Simulation summary

formula & space group & case & method & result & lab value \\
\hline
Sn2Pd2Ba & C2/m, #12 & - & r²SCAN & a 11.60 Å; cell parameter along the b axis 4.744 Å; length of lattice vector c 4.939 Å; crystallographic density Dx 7.699 g/cc; average nearest-neighbor distance 2.812 Å; lattice angle β of the conventional cell 111.2 deg & - \\
PbCl4 & C2/c, #15 & at p = 3 GPa & r²SCAN+D3(BJ) & a 11.41 Å; cell parameter along the b axis 5.012 Å; length of lattice vector c 9.859 Å; crystallographic density Dx 4.573 g/cc; average nearest-neighbor distance 2.391 Å & - \\
Cu10PtCo & C2/m, #12 & at p = 6 GPa & r²SCAN & a 7.250 Å; cell parameter along the b axis 7.167 Å; length of lattice vector c 5.605 Å; crystallographic density Dx 10.71 g/cc; average nearest-neighbor distance 2.494 Å; shortest bond length from Pt to its first coordination sphere 2.549 Å & - \\
In3Pd2 & P-3m1, #164 & - & r²SCAN & a 4.548 Å; length of lattice vector c 5.574 Å; crystallographic density Dx 9.268 g/cc; average nearest-neighbor distance 2.756 Å & a = 4.535, c = 5.512 Å (D5_13) \\
Nb5TaAs2P4 & Imm2, #44 & - & r²SCAN & a 3.373 Å; cell parameter along the b axis 3.376 Å; length of lattice vector c 34.71 Å; crystallographic density Dx 7.724 g/cc; average nearest-neighbor distance 2.551 Å; shortest bond length from Nb to its first coordination sphere 2.532 Å & - \\
YCoAl5 & P4/mmm & - & r²SCAN & a 4.181 Å; length of lattice vector c 6.829 Å; crystallographic density Dx 3.933 g/cc; average nearest-neighbor distance 2.596 Å; shortest bond length from Al to its first coordination sphere 2.451 Å; d_max from Al to its first coordination shell 2.987 Å & - \\
K5AuI4 & C2/m & - & r²SCAN & a 16.45 Å; cell parameter along the b axis 4.963 Å; length of lattice vector c 12.15 Å; crystallographic density Dx 3.462 g/cc; average nearest-neighbor distance 3.472 Å; lattice angle β of the conventional cell 119.5 deg & - \\
CsCl-type GaRh & - & - & r²SCAN & a 3.003 Å; crystallographic density Dx 10.59 g/cc; average nearest-neighbor distance 2.601 Å & a = 3.006 Å (B2) \\